DFT results

Task: estimate the LDA result for Ba2SrRu3O9 [R-3m, No. 166] (remark: doubtful: it includes the strain energy of another functional's geometry).
Answer: enthalpy of mixing ΔH_mix from the R-3m end members BaRuO3 and SrRuO3 4.353 meV/atom

Task: estimate the PBEsol result for BaSr2Ru3O9 [R3m, No. 160] (remark: doubtful: the cell and its end members may not have kept one structure).
Answer: enthalpy of mixing ΔH_mix from the R-3m end members BaRuO3 and SrRuO3 2.303 meV/atom